Computed values

With G0W0@ωB97X-D3(BJ)//ωB97X-D3(BJ), we obtain for gaseous MgBr(OH) (name: bromo(hydroxo)magnesium) (remark: not checked against measurements) a binding energy of occupied level 2 (counted from the highest, with levels of like energy grouped) of 11.4 eV, a binding energy of occupied level 3 (counted from the highest, with levels of like energy grouped) of 11.9 eV, a binding energy of occupied level 4 (counted from the highest, with levels of like energy grouped) of 16.6 eV, a binding energy of occupied level 5 (counted from the highest, with levels of like energy grouped) of 23.3 eV and a binding energy of occupied level 6 (counted from the highest, with levels of like energy grouped) of 29.7 eV.